Simulation summary

Task: estimate the r2SCAN result for La2Pd3AlGe4 (#115).
Answer: magnitude of C_Q(Al) 4.74 MHz and highest pure quadrupole resonance frequency of aluminum 1.42 MHz

Task: estimate the r2SCAN+rVV10 shifted to the HSE06 gap result for C7H5FN2S (#14).
Answer: long-wavelength refractive index 1.90, electronic contribution to the dielectric constant 3.62, refractive index at 589 nm 1.97, double refraction at long wavelengths 0.431, optical birefringence at 589 nm 0.499 and constringence 17

Task: estimate the r2SCAN+U result for Na6NiF8 (#225).
Answer: atomic volume 12.7 Å^3/atom

Task: estimate the r2SCAN+U+rVV10 result for Cs3NaCr2Br9 (#164).
Answer: electron eff. mass (ab plane) 0.45 m_0 and electron effective mass along [001] 0.63 m_0

Q: What does r2SCAN+rVV10 give for C7H11Cl4N2Sb (#15)?
A: The C44 is 1.0 GPa, the C55 is 5.5 GPa, the C66 is 4.2 GPa, the C15 is 2.9 GPa, the C25 is -2.3 GPa and the C35 is 0.1 GPa.

Task: estimate the r2SCAN+rVV10 result for Cs4RbCl5 (#139).
Answer: enthalpy of formation -2.29 eV/atom

Task: estimate the r2SCAN result for HfTaPt4 (C2/m).
Answer: bulk modulus K 235 GPa

Q: What does r2SCAN give for U2Al3C4 (#194)?
A: The atomic volume is 13.2 Å^3/atom.

Task: estimate the r2SCAN+rVV10 shifted to the HSE06 gap result for C8H6N2O4 (#20).
Answer: long-wavelength refractive index 1.89, electronic contribution to the dielectric constant 3.58, refractive index at 589 nm 1.99, double refraction at long wavelengths 0.520, optical birefringence at 589 nm 0.673 and constringence 10

Task: estimate the r2SCAN shifted to the HSE06 gap result for K3Ge2Nb3O13 (#189).
Answer: threshold energy for direct absorption of 1 per micrometer 4.45 eV, computed onset–gap separation (E_onset − E_gap) 0.49 eV, threshold energy for direct absorption of 10 per micrometer 4.56 eV, linear absorption coefficient (direct transitions, 589 nm) 0.00 per μm and ideal PCE at 0.5 μm absorber thickness (direct transitions only) 0.0 %

Q: What does r2SCAN give for La5Pb3Se (#193)?
A: The net spin moment is 0.11 Bohr magnetons per atom.

Q: What does r2SCAN+rVV10 give for TlGeAsO4 (P21/m)?
A: The mean atoms-in-molecules (AIM) charge on Tl is 0.79 e, the mean atoms-in-molecules (AIM) charge on Ge is 2.43 e, the mean atoms-in-molecules (AIM) charge on As is 1.81 e and the mean atoms-in-molecules (AIM) charge on O is -1.26 e.

Q: What does r2SCAN+U give for Ac2MgCrO6 (#14)?
A: The energy above the hull (EAH) is 0.0 meV atom⁻¹, the mass density is 8.46 g/cc and the formation energy with SOC is -3.221 eV/atom.

Q: What does r2SCAN shifted to the HSE06 gap give for SrSbO2Br (#63)?
A: The refractive index along the a axis at 589 nm is 2.08, the refractive index at 589 nm for light polarized along b is 2.00 and the refractive index at 589 nm for light polarized along c is 2.12.

Q: What does r2SCAN give for Ti2VFe3 (P4/mmm)?
A: The magnitude of C_Q(V) is 0.214 MHz and the highest pure quadrupole resonance frequency of vanadium is 0.046 MHz.

Q: What does r2SCAN+U give for RbGdFeO3 (P21/m)?
A: The average Bader volume of Rb is 27.1 Å^3, the average Bader volume of Gd is 15.1 Å^3, the average Bader volume of Fe is 11.0 Å^3 and the average Bader volume of O is 17.8 Å^3.